Crystal	Space group	Case	Method	Remark	Result
AlCoO3	R-3, #148	-	r2SCAN	doubtful: two programs disagree under PBEsol	computed smallest direct gap 2.158 eV
Zr6GaSb	Pm-3	-	PBEsol	doubtful	resistivity at 300 K 95.6 μΩ cm
Mo	Im-3m	+3% uniaxial strain along [001]	HSE12s	-	density of states within about 0.2 eV of the Fermi level 0.459 states/eV per atom; mean Fermi velocity 9.320 10⁵ m/s
Mg3ZnS2Te2	Pmm2	-	PBEsol	-	elastic Debye temperature 233.6 K